DFT results

free-standing (-111) slab of monoclinic (P21/c) HfO2 with 6 cation layers, bare, doped with 1 Nb for Hf and 1 N for O per 44 Å² cell, dopants in the second cation layer
functional: one-shot HSE06 on r2SCAN+rVV10 orbitals and geometries
remark: the same calculation in r2SCAN+rVV10 missed its lab check
segregation energy from the film's middle (negative if favorable): -0.177 eV per Nb